{"compound": "W", "space_group": "Im-3m", "system": "step along [0-11] (that of faces tilted towards (100)) on the (211) surface, unreconstructed, one layer high, from the vicinal (833) surface with terraces 10.0 Å wide, mean over the W atoms with 12 neighbours within 3.28 Å", "method": "PBEsol", "outward displacement from the bulk site (normal to the vicinal surface) [Å]": 0.02, "mean change in its bond lengths from the bulk [%]": -0.7, "centre of its occupied d states (relative to the Fermi level) [eV]": -2.71}